DFT results

formula, system, method, remark, quadrupole coupling C_Q of ⁶⁷Zn [MHz], field-gradient asymmetry η
low-density amorphous InGaZnO4 (5.53 g/cm³), "Zn atom (bonded to 4 O at 1.93 to 2.06 Å), defect-free, quenched sample 1", r2SCAN, such values missed their lab check; a learned potential made the glass, -21.8, 0.48